r²SCAN predicts that TiTaNi in Fmmm has a plasma frequency of 3.45 eV, a root-mean-square Fermi velocity of 2.62 ×10⁵ m/s, a product of resistivity and mean free path of 11.8 ×10⁻¹⁶ Ω m², a minimum plasma frequency of 3.31 eV, a largest principal value of ω$_{p}$ of 3.72 eV and a product of resistivity and electron mean free path along the most favourable axis of 10.6 ×10⁻¹⁶ Ω m².
r2SCAN+rVV10 gives LaIn$_{3}$Bi$_{2}$ in C2/c, no. 15 a plasma frequency of 3.44 eV, a root-mean-square Fermi velocity of 5.13 ×10⁵ m/s, a product of resistivity and mean free path of 23.7 ×10⁻¹⁶ Ω m², a minimum plasma frequency of 3.21 eV, a largest principal value of ω$_{p}$ of 3.77 eV and a product of resistivity and electron mean free path along the most favourable axis of 20.3 ×10⁻¹⁶ Ω m².
r²SCAN predicts that ScMo$_{2}$ in P6$_{3}$/mmc, no. 194 has a plasma frequency of 4.73 eV, a root-mean-square Fermi velocity of 3.81 ×10⁵ m/s, a product of resistivity and mean free path of 9.30 ×10⁻¹⁶ Ω m², a minimum plasma frequency of 3.20 eV, a largest principal value of ω$_{p}$ of 5.33 eV and a product of resistivity and electron mean free path along the most favourable axis of 7.52 ×10⁻¹⁶ Ω m².
r²SCAN gives Ca$_{2}$Pt$_{3}$AuGe$_{4}$ in P$\bar{4}$m2, no. 115 a plasma frequency of 4.82 eV, a root-mean-square Fermi velocity of 6.70 ×10⁵ m/s, a product of resistivity and mean free path of 14.8 ×10⁻¹⁶ Ω m², a minimum plasma frequency of 2.53 eV, a largest principal value of ω$_{p}$ of 5.63 eV and a product of resistivity and electron mean free path along the most favourable axis of 10.9 ×10⁻¹⁶ Ω m².
r²SCAN gives Ti11Au4Zn9 in Cmmm a plasma frequency of 2.53 eV, a root-mean-square Fermi velocity of 2.82 ×10⁵ m/s, a product of resistivity and mean free path of 23.7 ×10⁻¹⁶ Ω m², a minimum plasma frequency of 1.24 eV, a largest principal value of ω$_{p}$ of 3.42 eV and a product of resistivity and electron mean free path along the most favourable axis of 14.0 ×10⁻¹⁶ Ω m².
r²SCAN gives Ba2AlSn2 in Ibam a plasma frequency of 2.65 eV, a root-mean-square Fermi velocity of 4.44 ×10⁵ m/s, a product of resistivity and mean free path of 32.6 ×10⁻¹⁶ Ω m², a minimum plasma frequency of 1.28 eV, a largest principal value of ω$_{p}$ of 3.75 eV and a product of resistivity and electron mean free path along the most favourable axis of 17.3 ×10⁻¹⁶ Ω m².
r²SCAN gives Li$_{3}$AgHg in C2/c, no. 15 a plasma frequency of 6.34 eV, a root-mean-square Fermi velocity of 9.26 ×10⁵ m/s, a product of resistivity and mean free path of 11.8 ×10⁻¹⁶ Ω m², a minimum plasma frequency of 5.59 eV, a largest principal value of ω$_{p}$ of 6.78 eV and a product of resistivity and electron mean free path along the most favourable axis of 10.4 ×10⁻¹⁶ Ω m².
r²SCAN gives HfZrAuN in Cmcm, no. 63 a plasma frequency of 3.26 eV, a root-mean-square Fermi velocity of 5.17 ×10⁵ m/s, a product of resistivity and mean free path of 25.1 ×10⁻¹⁶ Ω m², a minimum plasma frequency of 2.49 eV, a largest principal value of ω$_{p}$ of 3.93 eV and a product of resistivity and electron mean free path along the most favourable axis of 17.9 ×10⁻¹⁶ Ω m².
r²SCAN gives La$_{2}$Pd$_{2}$SbP in P$\bar{6}$m2, no. 187 a plasma frequency of 1.51 eV, a root-mean-square Fermi velocity of 2.61 ×10⁵ m/s, a product of resistivity and mean free path of 76.5 ×10⁻¹⁶ Ω m², a minimum plasma frequency of 0.53 eV, a largest principal value of ω$_{p}$ of 1.81 eV and a product of resistivity and electron mean free path along the most favourable axis of 54.7 ×10⁻¹⁶ Ω m².
r²SCAN gives CrAu5 in Cm a plasma frequency of 5.21 eV, a root-mean-square Fermi velocity of 7.50 ×10⁵ m/s, a product of resistivity and mean free path of 14.4 ×10⁻¹⁶ Ω m², a minimum plasma frequency of 4.94 eV, a largest principal value of ω$_{p}$ of 5.41 eV and a product of resistivity and electron mean free path along the most favourable axis of 13.4 ×10⁻¹⁶ Ω m².
r²SCAN gives Hf6AlP2 in P-62m a plasma frequency of 2.42 eV, a root-mean-square Fermi velocity of 4.34 ×10⁵ m/s, a product of resistivity and mean free path of 37.0 ×10⁻¹⁶ Ω m², a minimum plasma frequency of 1.80 eV, a largest principal value of ω$_{p}$ of 3.33 eV and a product of resistivity and electron mean free path along the most favourable axis of 20.0 ×10⁻¹⁶ Ω m².
r²SCAN gives ZrSn in Pnma a plasma frequency of 2.05 eV, a root-mean-square Fermi velocity of 4.37 ×10⁵ m/s, a product of resistivity and mean free path of 53.2 ×10⁻¹⁶ Ω m², a minimum plasma frequency of 1.97 eV, a largest principal value of ω$_{p}$ of 2.09 eV and a product of resistivity and electron mean free path along the most favourable axis of 50.2 ×10⁻¹⁶ Ω m².
r²SCAN predicts that LiSn2SeS3 in R-3m has a plasma frequency of 2.50 eV, a root-mean-square Fermi velocity of 4.00 ×10⁵ m/s, a product of resistivity and mean free path of 33.0 ×10⁻¹⁶ Ω m², a minimum plasma frequency of 2.42 eV, a largest principal value of ω$_{p}$ of 2.67 eV and a product of resistivity and electron mean free path along the most favourable axis of 26.7 ×10⁻¹⁶ Ω m².
r²SCAN gives Ag$_{13}$Al$_{2}$ in P$\bar{1}$, no. 2 a plasma frequency of 6.86 eV, a root-mean-square Fermi velocity of 10.8 ×10⁵ m/s, a product of resistivity and mean free path of 11.8 ×10⁻¹⁶ Ω m², a minimum plasma frequency of 6.61 eV, a largest principal value of ω$_{p}$ of 7.23 eV and a product of resistivity and electron mean free path along the most favourable axis of 10.6 ×10⁻¹⁶ Ω m².
r²SCAN predicts that CrHf2S4 in C2/m has a plasma frequency of 2.62 eV, a root-mean-square Fermi velocity of 4.09 ×10⁵ m/s, a product of resistivity and mean free path of 31.8 ×10⁻¹⁶ Ω m², a minimum plasma frequency of 1.51 eV, a largest principal value of ω$_{p}$ of 3.12 eV and a product of resistivity and electron mean free path along the most favourable axis of 24.6 ×10⁻¹⁶ Ω m².
r²SCAN gives Ca$_{2}$Au$_{4}$Ga$_{3}$Al in P$\bar{4}$m2, no. 115 a plasma frequency of 5.34 eV, a root-mean-square Fermi velocity of 7.70 ×10⁵ m/s, a product of resistivity and mean free path of 13.7 ×10⁻¹⁶ Ω m², a minimum plasma frequency of 3.20 eV, a largest principal value of ω$_{p}$ of 6.13 eV and a product of resistivity and electron mean free path along the most favourable axis of 10.3 ×10⁻¹⁶ Ω m².
r²SCAN predicts that Au$_{3}$P in Pmmn, no. 59 has a plasma frequency of 4.09 eV, a root-mean-square Fermi velocity of 6.69 ×10⁵ m/s, a product of resistivity and mean free path of 21.2 ×10⁻¹⁶ Ω m², a minimum plasma frequency of 3.14 eV, a largest principal value of ω$_{p}$ of 5.18 eV and a product of resistivity and electron mean free path along the most favourable axis of 13.5 ×10⁻¹⁶ Ω m².
r2SCAN+rVV10 predicts that Ba$_{2}$RuAuN in P4/mmm, no. 123 has a plasma frequency of 4.19 eV, a root-mean-square Fermi velocity of 6.47 ×10⁵ m/s, a product of resistivity and mean free path of 19.0 ×10⁻¹⁶ Ω m², a minimum plasma frequency of 2.61 eV, a largest principal value of ω$_{p}$ of 6.25 eV and a product of resistivity and electron mean free path along the most favourable axis of 9.19 ×10⁻¹⁶ Ω m².
r²SCAN gives Y$_{3}$Cu$_{5}$ in Cmcm, no. 63 a plasma frequency of 3.20 eV, a root-mean-square Fermi velocity of 3.37 ×10⁵ m/s, a product of resistivity and mean free path of 18.0 ×10⁻¹⁶ Ω m², a minimum plasma frequency of 2.29 eV, a largest principal value of ω$_{p}$ of 4.04 eV and a product of resistivity and electron mean free path along the most favourable axis of 12.5 ×10⁻¹⁶ Ω m².
r²SCAN gives TiRuRhSn in F$\bar{4}$3m, no. 216 a plasma frequency of 2.32 eV, a root-mean-square Fermi velocity of 2.67 ×10⁵ m/s, a product of resistivity and mean free path of 25.6 ×10⁻¹⁶ Ω m² and a current spin polarisation P of 100 %.
r²SCAN gives TaV$_{2}$Pd$_{8}$ in C2/m, no. 12 a plasma frequency of 2.01 eV, a root-mean-square Fermi velocity of 1.78 ×10⁵ m/s, a product of resistivity and mean free path of 24.0 ×10⁻¹⁶ Ω m², a minimum plasma frequency of 1.89 eV, a largest principal value of ω$_{p}$ of 2.17 eV and a product of resistivity and electron mean free path along the most favourable axis of 20.9 ×10⁻¹⁶ Ω m².
r²SCAN gives Zr$_{4}$C$_{2}$S in R$\bar{3}$m, no. 166 a plasma frequency of 2.01 eV, a root-mean-square Fermi velocity of 2.53 ×10⁵ m/s, a product of resistivity and mean free path of 38.6 ×10⁻¹⁶ Ω m², a minimum plasma frequency of 0.88 eV, a largest principal value of ω$_{p}$ of 2.38 eV and a product of resistivity and electron mean free path along the most favourable axis of 28.4 ×10⁻¹⁶ Ω m².
r²SCAN predicts that CaPdCuAs$_{2}$ in I$\bar{4}$m2, no. 119 has a plasma frequency of 4.39 eV, a root-mean-square Fermi velocity of 7.50 ×10⁵ m/s, a product of resistivity and mean free path of 19.4 ×10⁻¹⁶ Ω m², a minimum plasma frequency of 4.29 eV, a largest principal value of ω$_{p}$ of 4.58 eV and a product of resistivity and electron mean free path along the most favourable axis of 17.4 ×10⁻¹⁶ Ω m².
r²SCAN predicts that HfRh$_{2}$Sn$_{2}$ in Pmmn, no. 59 has a plasma frequency of 3.76 eV, a root-mean-square Fermi velocity of 5.10 ×10⁵ m/s, a product of resistivity and mean free path of 18.7 ×10⁻¹⁶ Ω m², a minimum plasma frequency of 1.81 eV, a largest principal value of ω$_{p}$ of 4.51 eV and a product of resistivity and electron mean free path along the most favourable axis of 13.1 ×10⁻¹⁶ Ω m².
r²SCAN predicts that Sr$_{2}$Pd$_{4}$Zn$_{3}$Ga in P$\bar{4}$m2, no. 115 has a plasma frequency of 4.30 eV, a root-mean-square Fermi velocity of 5.67 ×10⁵ m/s, a product of resistivity and mean free path of 17.0 ×10⁻¹⁶ Ω m², a minimum plasma frequency of 3.32 eV, a largest principal value of ω$_{p}$ of 4.72 eV and a product of resistivity and electron mean free path along the most favourable axis of 14.3 ×10⁻¹⁶ Ω m².
r2SCAN+rVV10 gives La$_{3}$YSc$_{3}$Se$_{8}$ in R$\bar{3}$m, no. 166 a plasma frequency of 3.39 eV, a root-mean-square Fermi velocity of 5.02 ×10⁵ m/s, a product of resistivity and mean free path of 23.2 ×10⁻¹⁶ Ω m², a minimum plasma frequency of 3.04 eV, a largest principal value of ω$_{p}$ of 3.55 eV and a product of resistivity and electron mean free path along the most favourable axis of 21.2 ×10⁻¹⁶ Ω m².
r²SCAN gives BiPt3O6 in Cmmm a plasma frequency of 2.36 eV, a root-mean-square Fermi velocity of 3.30 ×10⁵ m/s, a product of resistivity and mean free path of 31.4 ×10⁻¹⁶ Ω m², a minimum plasma frequency of 1.58 eV, a largest principal value of ω$_{p}$ of 3.32 eV and a product of resistivity and electron mean free path along the most favourable axis of 16.7 ×10⁻¹⁶ Ω m².
r²SCAN gives Zr$_{2}$Te in C2/m, no. 12 a plasma frequency of 2.19 eV, a root-mean-square Fermi velocity of 3.01 ×10⁵ m/s, a product of resistivity and mean free path of 33.8 ×10⁻¹⁶ Ω m², a minimum plasma frequency of 2.09 eV, a largest principal value of ω$_{p}$ of 2.28 eV and a product of resistivity and electron mean free path along the most favourable axis of 31.5 ×10⁻¹⁶ Ω m².
r²SCAN predicts that Hf$_{2}$Al$_{3}$Ge$_{3}$ in P$\bar{4}$m2, no. 115 has a plasma frequency of 4.66 eV, a root-mean-square Fermi velocity of 5.87 ×10⁵ m/s, a product of resistivity and mean free path of 14.5 ×10⁻¹⁶ Ω m², a minimum plasma frequency of 4.48 eV, a largest principal value of ω$_{p}$ of 4.75 eV and a product of resistivity and electron mean free path along the most favourable axis of 13.9 ×10⁻¹⁶ Ω m².
r²SCAN predicts that YMn6Si6 in P6/mmm has a plasma frequency of 2.05 eV, a root-mean-square Fermi velocity of 3.25 ×10⁵ m/s, a product of resistivity and mean free path of 39.3 ×10⁻¹⁶ Ω m², a minimum plasma frequency of 1.24 eV, a largest principal value of ω$_{p}$ of 2.35 eV and a product of resistivity and electron mean free path along the most favourable axis of 30.2 ×10⁻¹⁶ Ω m².
r²SCAN gives Y$_{2}$TiRh$_{5}$B$_{2}$ in P4/mbm, no. 127 a plasma frequency of 3.37 eV, a root-mean-square Fermi velocity of 4.86 ×10⁵ m/s, a product of resistivity and mean free path of 22.0 ×10⁻¹⁶ Ω m², a minimum plasma frequency of 1.81 eV, a largest principal value of ω$_{p}$ of 5.25 eV and a product of resistivity and electron mean free path along the most favourable axis of 9.38 ×10⁻¹⁶ Ω m².
r2SCAN+rVV10 predicts that La$_{6}$SiAs$_{2}$Te$_{3}$ in C2/m, no. 12 has a plasma frequency of 3.30 eV, a root-mean-square Fermi velocity of 5.98 ×10⁵ m/s, a product of resistivity and mean free path of 27.8 ×10⁻¹⁶ Ω m², a minimum plasma frequency of 3.00 eV, a largest principal value of ω$_{p}$ of 3.50 eV and a product of resistivity and electron mean free path along the most favourable axis of 25.4 ×10⁻¹⁶ Ω m².